Within HSE06 on r2SCAN geometries, an O atom (bonded to 1 In and 2 Zn at 1.90 to 2.05 Å) in low-density amorphous InGaZnO4 (5.24 g/cm³) (sample 7, generated by quenching, no defect introduced) (remark: such values missed their lab check; a learned potential made the glass) is found to have a quadrupole coupling C_Q of ¹⁷O of 5.56 MHz.